{"formula": "gaseous MoF4(OH)", "case": "name: tetrafluoro(hydroxo)molybdenum", "xc": "binary-encounter-Bethe (BEB) theory on G0W0 levels//ωB97X-D3(BJ)", "remark": "not checked against measurements", "total EI cross section (100 eV) [Å²]": 10.8, "total EI cross section (200 eV) [Å²]": 9.84, "total EI cross section (500 eV) [Å²]": 6.48, "total EI cross section (1000 eV) [Å²]": 4.12}
{"formula": "gaseous SiFCl2Br", "case": "name: bromodichlorofluorosilane", "xc": "binary-encounter-Bethe (BEB) theory on G0W0 levels//ωB97X-D3(BJ)", "remark": "not checked against measurements", "total EI cross section (100 eV) [Å²]": 13.2, "total EI cross section (200 eV) [Å²]": 10.4, "total EI cross section (500 eV) [Å²]": 6.09, "total EI cross section (1000 eV) [Å²]": 3.68}
{"formula": "gaseous InF2I", "case": "name: difluoroiodoindium", "xc": "binary-encounter-Bethe (BEB) theory on G0W0 levels//ωB97X-D3(BJ)", "remark": "not checked against measurements", "total EI cross section (100 eV) [Å²]": 10.7, "total EI cross section (200 eV) [Å²]": 9.03, "total EI cross section (500 eV) [Å²]": 5.67, "total EI cross section (1000 eV) [Å²]": 3.55}
{"formula": "gaseous InCl2I", "case": "name: dichloroiodoindium", "xc": "binary-encounter-Bethe (BEB) theory on G0W0 levels//ωB97X-D3(BJ)", "remark": "not checked against measurements", "total EI cross section (100 eV) [Å²]": 14.9, "total EI cross section (200 eV) [Å²]": 11.5, "total EI cross section (500 eV) [Å²]": 6.73, "total EI cross section (1000 eV) [Å²]": 4.08}
{"formula": "gaseous SnCl3(dmae)", "case": "name: trichloro(2-dimethylaminoethoxo)tin", "xc": "binary-encounter-Bethe (BEB) theory on G0W0 levels//ωB97X-D3(BJ)", "remark": "not checked against measurements", "total EI cross section (100 eV) [Å²]": 27.7, "total EI cross section (200 eV) [Å²]": 21.8, "total EI cross section (500 eV) [Å²]": 12.6, "total EI cross section (1000 eV) [Å²]": 7.63}
{"formula": "gaseous C2F", "case": "name: fluoroethynyl radical", "xc": "binary-encounter-Bethe (BEB) theory on G0W0 levels//ωB97X-D3(BJ)", "remark": "not checked against measurements", "total EI cross section (100 eV) [Å²]": 4.62, "total EI cross section (200 eV) [Å²]": 3.91, "total EI cross section (500 eV) [Å²]": 2.42, "total EI cross section (1000 eV) [Å²]": 1.51}
{"formula": "gaseous TaO2Br", "case": "name: bromodioxotantalum", "xc": "binary-encounter-Bethe (BEB) theory on G0W0 levels//ωB97X-D3(BJ)", "remark": "not checked against measurements", "total EI cross section (100 eV) [Å²]": 11.5, "total EI cross section (200 eV) [Å²]": 9.35, "total EI cross section (500 eV) [Å²]": 5.60, "total EI cross section (1000 eV) [Å²]": 3.42}
{"formula": "gaseous NiCl2(py)", "case": "name: dichloro(pyridine)nickel", "xc": "binary-encounter-Bethe (BEB) theory on G0W0 levels//ωB97X-D3(BJ)", "remark": "not checked against measurements", "total EI cross section (100 eV) [Å²]": 21.9, "total EI cross section (200 eV) [Å²]": 18.1, "total EI cross section (500 eV) [Å²]": 11.1, "total EI cross section (1000 eV) [Å²]": 6.86}
{"formula": "gaseous TiH2Cl2", "case": "name: dichlorodihydridotitanium", "xc": "binary-encounter-Bethe (BEB) theory on G0W0 levels//ωB97X-D3(BJ)", "remark": "not checked against measurements", "total EI cross section (100 eV) [Å²]": 10.7, "total EI cross section (200 eV) [Å²]": 8.37, "total EI cross section (500 eV) [Å²]": 4.87, "total EI cross section (1000 eV) [Å²]": 2.94}
{"formula": "gaseous InClI2", "case": "name: chlorodiiodoindium", "xc": "binary-encounter-Bethe (BEB) theory on G0W0 levels//ωB97X-D3(BJ)", "remark": "not checked against measurements", "total EI cross section (100 eV) [Å²]": 16.6, "total EI cross section (200 eV) [Å²]": 12.6, "total EI cross section (500 eV) [Å²]": 7.20, "total EI cross section (1000 eV) [Å²]": 4.34}
{"formula": "gaseous TiF4(AsH3)", "case": "name: (arsine)tetrafluorotitanium", "xc": "binary-encounter-Bethe (BEB) theory on G0W0 levels//ωB97X-D3(BJ)", "remark": "not checked against measurements", "total EI cross section (100 eV) [Å²]": 12.4, "total EI cross section (200 eV) [Å²]": 10.8, "total EI cross section (500 eV) [Å²]": 6.89, "total EI cross section (1000 eV) [Å²]": 4.32}
{"formula": "gaseous SnH3(OH)", "case": "name: trihydrido(hydroxo)tin", "xc": "binary-encounter-Bethe (BEB) theory on G0W0 levels//ωB97X-D3(BJ)", "remark": "not checked against measurements", "total EI cross section (100 eV) [Å²]": 6.78, "total EI cross section (200 eV) [Å²]": 5.30, "total EI cross section (500 eV) [Å²]": 3.08, "total EI cross section (1000 eV) [Å²]": 1.85}
{"formula": "gaseous ZrCl4(OMe2)", "case": "name: tetrachloro(dimethyl ether)zirconium", "xc": "binary-encounter-Bethe (BEB) theory on G0W0 levels//ωB97X-D3(BJ)", "remark": "not checked against measurements", "total EI cross section (100 eV) [Å²]": 24.7, "total EI cross section (200 eV) [Å²]": 19.4, "total EI cross section (500 eV) [Å²]": 11.3, "total EI cross section (1000 eV) [Å²]": 6.79}
{"formula": "gaseous InCl2(OtBu)", "case": "name: (tert-butoxo)dichloroindium", "xc": "binary-encounter-Bethe (BEB) theory on G0W0 levels//ωB97X-D3(BJ)", "remark": "not checked against measurements", "total EI cross section (100 eV) [Å²]": 23.1, "total EI cross section (200 eV) [Å²]": 18.6, "total EI cross section (500 eV) [Å²]": 11.1, "total EI cross section (1000 eV) [Å²]": 6.76}
{"formula": "gaseous CrO2H(NMe2)", "case": "name: (dimethylamido)hydridodioxochromium", "xc": "binary-encounter-Bethe (BEB) theory on G0W0 levels//ωB97X-D3(BJ)", "remark": "not checked against measurements", "total EI cross section (100 eV) [Å²]": 14.8, "total EI cross section (200 eV) [Å²]": 12.4, "total EI cross section (500 eV) [Å²]": 7.67, "total EI cross section (1000 eV) [Å²]": 4.75}
{"formula": "gaseous TaF5(py)", "case": "name: pentafluoro(pyridine)tantalum", "xc": "binary-encounter-Bethe (BEB) theory on G0W0 levels//ωB97X-D3(BJ)", "remark": "not checked against measurements", "total EI cross section (100 eV) [Å²]": 21.6, "total EI cross section (200 eV) [Å²]": 18.8, "total EI cross section (500 eV) [Å²]": 11.9, "total EI cross section (1000 eV) [Å²]": 7.41}
{"formula": "gaseous AsOBr3", "case": "name: tribromooxoarsenic", "xc": "binary-encounter-Bethe (BEB) theory on G0W0 levels//ωB97X-D3(BJ)", "remark": "not checked against measurements", "total EI cross section (100 eV) [Å²]": 16.0, "total EI cross section (200 eV) [Å²]": 12.3, "total EI cross section (500 eV) [Å²]": 7.00, "total EI cross section (1000 eV) [Å²]": 4.19}
{"formula": "gaseous GeF2(OH)", "case": "name: difluoro(hydroxo)germanium", "xc": "binary-encounter-Bethe (BEB) theory on G0W0 levels//ωB97X-D3(BJ)", "remark": "not checked against measurements", "total EI cross section (100 eV) [Å²]": 7.10, "total EI cross section (200 eV) [Å²]": 6.23, "total EI cross section (500 eV) [Å²]": 3.98, "total EI cross section (1000 eV) [Å²]": 2.49}
{"formula": "gaseous SnFBr3", "case": "name: tribromofluorotin", "xc": "binary-encounter-Bethe (BEB) theory on G0W0 levels//ωB97X-D3(BJ)", "remark": "not checked against measurements", "total EI cross section (100 eV) [Å²]": 15.3, "total EI cross section (200 eV) [Å²]": 11.8, "total EI cross section (500 eV) [Å²]": 6.77, "total EI cross section (1000 eV) [Å²]": 4.06}
{"formula": "gaseous GeCl3(OSiMe3)", "case": "name: trichloro(trimethylsiloxy)germane", "xc": "binary-encounter-Bethe (BEB) theory on G0W0 levels//ωB97X-D3(BJ)", "remark": "not checked against measurements", "total EI cross section (100 eV) [Å²]": 25.8, "total EI cross section (200 eV) [Å²]": 20.1, "total EI cross section (500 eV) [Å²]": 11.6, "total EI cross section (1000 eV) [Å²]": 6.98}
{"formula": "gaseous CCl3Br", "case": "name: bromotrichloromethane", "xc": "binary-encounter-Bethe (BEB) theory on G0W0 levels//ωB97X-D3(BJ)", "remark": "not checked against measurements", "total EI cross section (100 eV) [Å²]": 15.2, "total EI cross section (200 eV) [Å²]": 11.7, "total EI cross section (500 eV) [Å²]": 6.64, "total EI cross section (1000 eV) [Å²]": 3.97}
{"formula": "gaseous MoO2Cl(NH2)", "case": "name: amidochlorodioxomolybdenum", "xc": "binary-encounter-Bethe (BEB) theory on G0W0 levels//ωB97X-D3(BJ)", "remark": "not checked against measurements", "total EI cross section (100 eV) [Å²]": 13.1, "total EI cross section (200 eV) [Å²]": 10.9, "total EI cross section (500 eV) [Å²]": 6.62, "total EI cross section (1000 eV) [Å²]": 4.07}